formula; symmetry; case; method; hole mass (harmonic mean over directions) [m_e]
barium cadmium phosphide BaCd2P2; P-3m1; P = 6 GPa; DFT (r2SCAN); 0.212
NaLi3H8N4; C2; -; DFT (r2SCAN); 2.884